Computed values

hcp palladium, (10-10) facet, 14.1 Å thick layer / LDA (remark: doubtful: it includes the strain energy of another functional's geometry) / surface energy: 1.91 J/m2; vs measured: Pd (fcc, Fm-3m): mean surface energy 2.1 J/m²
trigonal Pd3PtTe4 [P-3m1, trigonal], (10-10) facet, 7.2 Å thick layer / GGA-PBEsol / surface energy: 0.51 J/m2
tetragonal SrCdSi3 [I4mm, tetragonal], (1 0 0) facet, 4.6 Å thick layer / r2SCAN+D4 (remark: doubtful: it includes the strain energy of another functional's geometry) / surface energy: 0.65 J/m2
rhombohedral Zn4SSe3 [R3m, rhombohedral], (11-20) facet, 3.9 Å thick layer / r²SCAN (remark: doubtful: it includes the strain energy of another functional's geometry) / surface energy: 0.35 J/m2